First-principles data

crystal; symmetry; functional; result
TlLaIn2Cl6; R3; PBEsol; "elastic stiffness coefficient c33 11.12 GPa; elastic stiffness coefficient c44 4.59 GPa; ν (Hill average) 0.404; transverse wave speed c_T in a polycrystalline solid 0.865 km/s; elastic Debye temperature θ_D 89.87 K"
Pd5SnAs2; Immm; PBEsol; formation enthalpy -0.40 eV atom⁻¹